DFT results

DFT-PBEsol predicts that Ag2InSn (Cmmm) (remark: doubtful) has a D(E) averaged from about 0.2 eV below to about 0.2 eV above EF of 0.305 states/eV per atom.

DFT-r2SCAN predicts that cobalt carbide (Co2C) (Pnnm, #58) has a D(E) averaged from about 0.2 eV below to about 0.2 eV above EF of 0.892 states/eV per atom.

r2SCAN+rVV10 gives cobalt palladium telluride (Co3PdTe4) (P2/m, #10) (remark: doubtful) a D(E) averaged from about 0.2 eV below to about 0.2 eV above EF of 0.880 states/eV per atom.

DFT-PBE predicts that a 2D slab of tantalum tin selenide (TaSnSe4) has a D(E) averaged from about 0.2 eV below to about 0.2 eV above EF of 0.416 states/eV per atom.

DFT-r2SCAN predicts that rock-salt AlSb (Fm-3m, #225) has a D(E) averaged from about 0.2 eV below to about 0.2 eV above EF of 0.540 states/eV per atom and a ⟨vF⟩ of 8.820 10⁵ m/s.

DFT-PBE predicts that intermetallic CoCu2Al3 (Fmm2, #42) has a D(E) averaged from about 0.2 eV below to about 0.2 eV above EF of 0.496 states/eV per atom.

r2SCAN+D3(BJ) gives tungsten platinum sulfide (WPtS4) (P-6m2, #187) a D(E) averaged from about 0.2 eV below to about 0.2 eV above EF of 0.436 states/eV per atom.

SCAN gives intermetallic CuPtNiGa (F-43m, #216) a D(E) averaged from about 0.2 eV below to about 0.2 eV above EF of 0.527 states/eV per atom and a ⟨vF⟩ of 5.320 10⁵ m/s.

GFN1-xTB (tight binding) predicts that WTiS2Se2 (P3m1, #156) (remark: doubtful: it relaxed to a cell whose proportions differ from the given one's by over 8%) has a D(E) averaged from about 0.2 eV below to about 0.2 eV above EF of 0.294 states/eV per atom.

revTPSS predicts that HgSbSe2 (P3m1, #156) has a D(E) averaged from about 0.2 eV below to about 0.2 eV above EF of 0.627 states/eV per atom and a ⟨vF⟩ of 2.593 10⁵ m/s.

DFT (LDA) predicts that WNbS2Se2 (P3m1, #156) has a D(E) averaged from about 0.2 eV below to about 0.2 eV above EF of 0.460 states/eV per atom.

vdW-DF-cx gives a 2D slab of TaMo2S5Se a D(E) averaged from about 0.2 eV below to about 0.2 eV above EF of 0.339 states/eV per atom.

DFT-PBE predicts that hafnium titanium vanadium nitride (Hf2Ti2VN5) (R-3m, #166) has a D(E) averaged from about 0.2 eV below to about 0.2 eV above EF of 0.471 states/eV per atom.

DFT-PBEsol predicts that MoZr4N5 (Immm) has a D(E) averaged from about 0.2 eV below to about 0.2 eV above EF of 0.435 states/eV per atom.

DFT (LDA) predicts that Ba2Ir2N3F3 (Fmm2) has a D(E) averaged from about 0.2 eV below to about 0.2 eV above EF of 0.386 states/eV per atom.

optB88-vdW gives Hf3CN2 (P-3m1) (+2% uniaxial strain along [0001], other dimensions held) a D(E) averaged from about 0.2 eV below to about 0.2 eV above EF of 0.264 states/eV per atom.